We ran rev-vdW-DF2 on Ni(CH2CHCH2)2 on nickel-terminated δ-Ni2Si(100) (axes b < a < c) with a pre-existing CH2CHCH2 coverage of 2.9 per nm² (lateral cell area: 1.05 nm²) and found that its d_min(Ni–Si), adsorbate Ni to surface Si is 2.24 Å, its nearest-neighbor distance from adsorbate Ni to surface Ni is 2.68 Å, its d_min(C–Ni), adsorbate C to surface Ni is 2.02 Å, its largest Ni-C bond length inside the adsorbate is 2.04 Å and its longest intra-adsorbate C-C bond length is 1.47 Å.